First-principles data

Crystal & Symmetry & System & Method & Electron affinity χ [eV] \\
\hline
Na$_2$PtTe$_2$ & Cmc2$_1$, No. 36 & (100) surface, t$_{film}$ = 7.8 Å & PBEsol & 3.4 \\